Simulation summary

trigonal CaSnTeO6(10-12) surface (P-31c), 2 O termination above O, from the bulk band edges | HSE06 | ionisation energy 8.8 eV
SrCa5O6 (C2/m), (111) surface, ending in Ca2O2 over SrCaO2, from the bulk band edges | HSE06 | ionisation energy 4.9 eV